Computed values

Calculations on hR24-tungsten triboride with DFT (r2SCAN) yield a surface energy of the most stable facet and termination of 2.89 J m-2 and a WF of the most easily formed facet in its most stable termination of 6.00 eV.
With DFT (r2SCAN), we obtain for Sr2Y2HfCO2N2 (I4/mmm) a surface energy of the most stable facet and termination of 0.37 J m-2.